crystal, space group, functional, bulk modulus [GPa]
Sr4IrO6, R-3c, DFT-r2SCAN, 106
C15 Co2Ti, -, DFT-r2SCAN, 178
triclinic As6Cu11O26, "P-1, No. 2", r²SCAN+U, 87
rhombohedral Be2F8K2Sr, "R-3m, No. 166", DFT-r2SCAN, 50
Li2AcIn, Fm-3m, r²SCAN+rVV10, 38
CsCl-type ZnZr, -, DFT-r2SCAN, 115
rhombohedral silver bismuth sulphide, "R-3m, No. 166", DFT-r2SCAN, 68
rhombohedral Mg8Mn3O11, "R-3m, No. 166", r²SCAN+U, 164